r²SCAN with semicore states gives an O atom (bonded to 1 In, 1 Ga and 1 Zn at 1.86 to 2.13 Å) in amorphous In-Ga-Zn oxide (In:Ga:Zn = 1:3:2) (defect-free, quenched sample 6) (remark: such values missed their lab check; a learned potential made the glass; the sign means little, as η is near 1) a quadrupole coupling C_Q of ¹⁷O of 4.38 MHz.